Computed values

## LaRuOsSi2 (I-4m2), (001) surface
DFT (PBEsol) results
work function: 2.23 eV